Computed values

Task: estimate the r2SCAN on HSE06 geometries result for platinum substituting for zinc (PtZn) in wurtzite OZn (charge -1, spin 1/2, about Cs symmetry, nucleus: Zn with 4 O at 1.96 to 1.97 Å, 5.02 Å from the atom with the most spin).
Answer: quadrupole coupling constant of ⁶⁷Zn 0.92 MHz and spin density integrated over the atom's Voronoi cell 0.005 electrons